DFT results

Compound, Case, Method, Remark, Initial-state O 1s core-level binding energy shift relative to the O average in the defect-free film [eV], Initial-state chemical shift of the O 1s XPS binding energy from the same atom's defect-free value [eV]
glassy InGaZnO4, "O atom (of a hydroxyl; neighbours Ga at 1.92 Å (which has 5 O), Zn at 1.98 Å (5 O); H at 0.983 Å; 0.98 Å from the defect) at interstitial H (charge -1; as a hydroxyl; nearest metals Ga at 2.4 Å, Ga at 2.4 Å, Zn at 2.6 Å, Zn at 3.1 Å and Zn at 3.1 Å)", r²SCAN, "not checked against measurements; a learned potential made the glass; metals trap two of the electrons, and in HSE06 such forms are almost never as stable as charge +1; includes a lasting rearrangement of the glass; without the cell's charged background, about 0.2 eV higher per unit of positive charge; with the core hole its sign may differ", -0.29, -0.07